the gas-phase dissociative ionization e⁻ + AlF3(C2H4) → AlF2(C2H4)⁺ + F + 2 e⁻ by ωB97M-V//ωB97X-D3(BJ) (remark: not checked against measurements) => reaction threshold energy from thermochemistry at 0 K 13.59 eV
polar orthorhombic (Pca21) HfO2 with La on 6.25% of the cation sites and compensating vacancies on 1.56% of the O sites, (111) film at +2% biaxial strain, one quasi-random Hf30La2O63 cell by r²SCAN (remark: not checked against measurements) => average clamped static dielectric constant 26.6, out-of-plane static dielectric constant at fixed strain 24.5, mean optical dielectric constant 4.66, ε_a at fixed strain (static, long axis) 21.7, static dielectric constant along b at fixed strain 27.8, clamped static relative permittivity along the polar axis c 30.4
zinc-blende InP in F-43m, Nb on In's site, charge +2, no free-carrier scattering, 1e20 defects/cm³, 300 K, relaxation-time approximation by PBEsol (partly with r2SCAN force constants) + T-matrix and Boltzmann transport (remark: the same calculation in r2SCAN missed its lab check on dopants that give free carriers; the defect's scattering is probably a little low; from a small supercell, whose images affect the defect strongly) => upper cutoff frequency for 50% of the cumulative phonon thermal conductivity 0.97 THz, cutoff phonon mean free path for 50% accumulation of κ_lat 430 nm
methylated amorphous SiO2 (a model of SiOCH), with 2.8 Si-CH3 and 1.4 OH per nm², reaction [C2H3O2]* + Hf(NMe2)4 → NMe2* + [C2H3O2]Hf(NMe2)3 (Hf(NMe2)4 = tetrakis(dimethylamido)hafnium) at a full inhibitor layer of acetic acid (bound by AcOH + OH* → C2H3O2* + H2O; 0.7 per nm²), 1.45 nm² cell by ωB97M-V//r2SCAN+rVV10 (remark: not checked against measurements; one patch of a glass that a learned potential made; the by-product is still bonded; the slab may have a lower form) => reaction energy from separated reactants to an intermediate with the byproduct still bound -0.92 eV